We ran r2SCAN on a neutral Co-on-Si antisite in Co2ZrSi2 (I4/mmm) (25-atom cell) and found that its near-Fermi-level density of states (DOS, window half-width ≈ 0.4 eV) is 0.552 states/eV per atom.
We ran r2SCAN on a neutral Ge vacancy (next to 2 Ge, 2 Mo, 3 Si and 3 W) in WMoGe2Si2 (Amm2) (36-atom cell) and found that its average outward movement of the atoms coordinating the defect site is -0.057 Å and its max. displacement of host atoms is 0.219 Å.